Calculated properties

Formula & Symmetry & System & Method & Result \\
\hline
tetragonal AgAlSi$_{2}$As$_{4}$ & I$\bar{4}$ & carriers: holes & PBEsol, with HSE06's band energies & hole mobility from full matrix elements, along the best axis 240 cm²/(V s); hole mobility in the basal plane, where the crystal is tetragonal, trigonal or hexagonal 200 cm²/(V s); hole mobility along c, where the crystal is tetragonal, trigonal or hexagonal 240 cm²/(V s); weighted hole mobility, the mobility times the density-of-states mass to the power 3/2 160 cm²/(V s); momentum relaxation time of holes 74 fs; size of the Seebeck coefficient with 10¹⁸ holes per cm³, by that model 440 μV/K \\
hexagonal SiP & P6$_{3}$/mmc & carriers: holes & PBEsol, with HSE06's band energies & hole mobility from full matrix elements, along the best axis 220 cm²/(V s); hole mobility in the basal plane, where the crystal is tetragonal, trigonal or hexagonal 35 cm²/(V s); hole mobility along c, where the crystal is tetragonal, trigonal or hexagonal 220 cm²/(V s); weighted hole mobility, the mobility times the density-of-states mass to the power 3/2 180 cm²/(V s); momentum relaxation time of holes 28 fs; size of the Seebeck coefficient with 10¹⁸ holes per cm³, by that model 480 μV/K \\
sulvanite-type Cu$_{3}$TaSe$_{4}$ & - & carriers: holes & PBEsol, with HSE06's band energies & hole mobility from full matrix elements, along the best axis 160 cm²/(V s); weighted hole mobility, the mobility times the density-of-states mass to the power 3/2 230 cm²/(V s); momentum relaxation time of holes 71 fs; size of the Seebeck coefficient with 10¹⁸ holes per cm³, by that model 490 μV/K; acoustic phonons' share of the holes' resistance, to the nearest 5% 20 %; holes' density-of-states mass on HSE06's bands 1.28 mₑ \\
hexagonal ordered W$_{0.5}$Mo$_{0.5}$Se$_{2}$ & P$\bar{6}$m2 & carriers: holes & PBEsol, with HSE06's band energies & hole mobility from full matrix elements, along the best axis 1500 cm²/(V s); hole mobility in the basal plane 1500 cm²/(V s); hole mobility along c, where the crystal is tetragonal, trigonal or hexagonal 54 cm²/(V s); weighted hole mobility, the mobility times the density-of-states mass to the power 3/2 760 cm²/(V s); momentum relaxation time of holes 300 fs; size of the Seebeck coefficient with 10¹⁸ holes per cm³, by that model 410 μV/K \\
trigonal MgBe$_{4}$Te$_{4}$S & P3m1 & carriers: holes & PBEsol, with HSE06's band energies & hole mobility from full matrix elements, along the best axis 330 cm²/(V s); hole mobility in the basal plane, where the crystal is tetragonal, trigonal or hexagonal 330 cm²/(V s); hole mobility along c, where the crystal is tetragonal, trigonal or hexagonal 9 cm²/(V s); weighted hole mobility, the mobility times the density-of-states mass to the power 3/2 100 cm²/(V s); momentum relaxation time of holes 50 fs; size of the Seebeck coefficient with 10¹⁸ holes per cm³, by that model 370 μV/K \\
orthorhombic Bi$_{2}$O$_{2}$S & Pnnm & carriers: holes & PBEsol, with HSE06's band energies & hole mobility from full matrix elements, along the best axis 39 cm²/(V s); weighted hole mobility 82 cm²/(V s); momentum relaxation time of holes 10 fs; size of the Seebeck coefficient with 10¹⁸ holes per cm³, by that model 540 μV/K; acoustic phonons' share of the holes' resistance, to the nearest 5% 0.00 %; holes' density-of-states mass on HSE06's bands 2.73 mₑ \\
tetragonal ZnSe & P4/nmm & carriers: both & PBEsol, with HSE06's band energies & hole mobility from full matrix elements, along the best axis 41 cm²/(V s); hole mobility in the basal plane, where the crystal is tetragonal, trigonal or hexagonal 41 cm²/(V s); hole mobility along c, where the crystal is tetragonal, trigonal or hexagonal 33 cm²/(V s); weighted hole mobility, the mobility times the density-of-states mass to the power 3/2 22 cm²/(V s); momentum relaxation time of holes 18 fs; size of the Seebeck coefficient with 10¹⁸ holes per cm³, by that model 450 μV/K \\
c-BN & - & carriers: holes & PBEsol, with HSE06's band energies & hole mobility from full matrix elements, along the best axis 360 cm²/(V s); weighted hole mobility, the mobility times the density-of-states mass to the power 3/2 870 cm²/(V s); momentum relaxation time of holes 150 fs; size of the Seebeck coefficient with 10¹⁸ holes per cm³, by that model 570 μV/K; acoustic phonons' share of the holes' resistance, to the nearest 5% 75 %; holes' density-of-states mass on HSE06's bands 1.79 mₑ \\
tetragonal Ga$_{2}$SiTe & I$\bar{4}$2d & carriers: holes & PBEsol, with HSE06's band energies & hole mobility from full matrix elements, along the best axis 670 cm²/(V s); hole mobility in the basal plane, where the crystal is tetragonal, trigonal or hexagonal 670 cm²/(V s); hole mobility along c, where the crystal is tetragonal, trigonal or hexagonal 490 cm²/(V s); weighted hole mobility, the mobility times the density-of-states mass to the power 3/2 96 cm²/(V s); momentum relaxation time of holes 120 fs; size of the Seebeck coefficient with 10¹⁸ holes per cm³, by that model 320 μV/K \\